DFT results

slab model of the monoclinic HfO<sub>2</sub> (011) surface (P21/c, free-standing, 8 cation layers), at +3% biaxial strain, bare
functional: HSE06 on r2SCAN+rVV10 geometries
remark: not checked against measurements; the k-mesh can miss a band edge
ionisation energy (mean of both faces): 7.03 eV
electron affinity (mean of both faces): 1.72 eV
calculated band gap (counting any surface states): 5.30 eV